{"formula": "MnNbPt2", "sg": "P4/mmm", "xc": "HSE06", "remark": "without LO-TO splitting", "ω_max(Γ) [cm-1]": 232}
{"formula": "ScAuAg", "sg": "I4mm", "case": "+1% uniaxial strain along [110]", "xc": "PBEsol", "average volume per atom [A^3/atom]": 18.0}
{"formula": "orthorhombic Bi2SiO5", "sg": "Cmc21", "case": "uniaxially strained by -3% along [100]", "xc": "PBEsol", "lowest zone-center optical phonon frequency (negative if imaginary) [cm-1]": 62.78, "mean clamped-ion dielectric constant": 5.078, "n_avg (long-wavelength limit, mean over directions)": 2.253}
{"formula": "Ba4Si3GeO12", "sg": "P1", "xc": "PBEsol", "formation energy per atom [eV atom⁻¹]": -2.87}